Simulation summary

Compound & Symmetry & System & Method & Remark & Result \\
\hline
bare Ir(111) facet & - & reaction BH3 → BH2* + H* (dissociative adsorption), 1.02 nm² supercell & RPBE//r²SCAN+rVV10 & not checked against measurements; other bonds change too & E(product) − E(separated reactants) -2.39 eV \\
hydrogen-terminated silicon (111) with one hydrogen atom on each outermost silicon atom & - & F atom (in CHF2; bonded to C; one of 2 alike) of reacted CF2 (turned into CHF2 (with H from the slab, on Si)), 0.87 nm⁻² coverage & HSE06 ΔSCF on r²SCAN+rVV10 geometries & not checked against measurements; other products may be lower & ΔBE(F 1s) vs. F bonded to C in CF$_2$(g) -4.26 eV \\
the reaction SiHBr2* → SiHBr* + Br* on Si-terminated TaSi2(10-12) & - & - & optB88-vdW//rev-vdW-DF2 & not checked against measurements; the surface itself rearranges & ΔE$_r$ (each adsorbed species calculated separately) -0.72 eV \\
amorphous InZnO_x (In/Zn = 1/3) & - & Zn atom (bonded to 4 O; to 5 O without the defect; 2.43 Å from the defect) at an O vacancy holding one H (charge +1; as H on metal; the missing O was bonded to 1 In and 3 Zn; nearest metals Zn at 2.0 Å, Zn at 2.0 Å, In at 2.4 Å, Zn at 2.4 Å and Zn at 3.2 Å) & HSE06 on r²SCAN geometries & such values missed their lab check; a learned potential made the glass; the sign means little, as η is near 1 & ⁶⁷Zn quadrupole coupling C_Q (eQV_zz/h) -25.8 MHz \\
intermetallic Al$_5$Mo & R$\bar{3}$c & monocrystalline, zero surface specularity, mean over crystallographic orientations & RPBE + a Boltzmann size-effect model & not checked against measurements; its bulk resistivity comes from a calculation that missed its lab check & ρ$_{film}$ (5 nm, 295 K) 43.8 micro-ohm cm; ρ$_{film}$ (10 nm, 295 K) 33.2 micro-ohm cm; ρ$_{film}$ (20 nm, 295 K) 27.5 micro-ohm cm; ρ$_{film}$ (50 nm, 295 K) 24.1 micro-ohm cm \\
P21/c monoclinic phase of Hf$_{0.5}$Zr$_{0.5}$O$_2$ with Ca dopants at 3.12% of cation sites and charge-neutralizing O vacancies at 1.56% of sites & - & in-plane cell vectors of the polar phase's (001) plane scaled by -1% biaxial strain, own orientation of lowest energy, one special quasi-random Zr$_{16}$Hf$_{15}$CaO$_{63}$ cell & HSE06 on r²SCAN+rVV10 geometries & not checked against measurements & relative energy with respect to the ferroelectric Pca2_1 film -45.1 meV per formula unit \\
tantalum molybdenum nitride TaMoN & P4/nmm & after r2SCAN structural relaxation & PBEsol & the lattice has imaginary phonons at 295 K in one or more functionals & ⟨v$_F$⟩ 8.03 ×10⁵ m/s \\
W (110), bare & - & reaction MoCl5 → MoCl4* + Cl* at a full inhibitor layer of 1,2-ethanedithiol (bound by ethanedithiol → C2H4* + 2 S* + H2; 2.0 per nm²), 1.48 nm² slab cell, gas phase at 10 Pa & transition-state theory on optB88-vdW//r²SCAN+rVV10 & not checked against measurements; from a constrained structure, not a true saddle; the inhibitors move aside, over an unknown barrier; with estimated vibrations & log10 of the reverse rate constant in s⁻¹ at 400 °C 6.6; log10 of the reactive uptake coefficient at 400 °C -0.5 \\